Q: What does r2SCAN+rVV10 give for K5AuPoO2 (P4/mmm)?
A: The mean atoms-in-molecules (AIM) charge on K is 0.78 e, the mean atoms-in-molecules (AIM) charge on Au is 0.01 e, the mean atoms-in-molecules (AIM) charge on Po is -1.47 e and the mean atoms-in-molecules (AIM) charge on O is -1.23 e.